Simulation summary

crystal & functional & remark & energy of the substitutional P above the most stable state of P there [eV] & energy of the pair of substitutional P and a vacancy on Rh sites above the most stable state of P there [eV] & energy of the P interstitial or interstitialcy above the most stable state of P there [eV] \\
\hline
phosphorus volume diffusion in crystalline fcc rhodium & DFT (r2SCAN) & this method missed its lab check & 0.00 & 1.33 & 1.03 \\